1. Hf3Zr2S9Se in Cm, no. 8, two-dimensional crystal, 2 layers: r2SCAN+D3(BJ) mean NN distance 2.553 Å, distance between the outermost atomic planes 9.027 Å, average layer-to-layer distance 5.928 Å
2. Nb in Im-3m, (110) surface, 11.5 Å film: DFT-LDA mean NN distance 2.739 Å, slab thickness between the outermost nuclei 8.974 Å, shortest nearest-neighbor distance 2.722 Å
3. Al2Si2O7 (001) surface in C2/c, no. 15, 13.2 Å film: GGA-PBEsol mean NN distance 1.646 Å, slab thickness between the outermost nuclei 11.62 Å, shortest nearest-neighbor distance 1.597 Å
4. AlB3P4 in C2/m, sheet, 2 layers: rVV10 mean NN distance 1.938 Å, distance between the outermost atomic planes 10.81 Å, average layer-to-layer distance 7.194 Å